Simulation summary

## MnPt5Au2 in I4/mmm
DFT-r2SCAN results
μ0M: 0.52 T
spin polarization at the Fermi level: -2 %

## LiCuSbO4 in Imma
DFT-r2SCAN results
μ0M: 0.15 T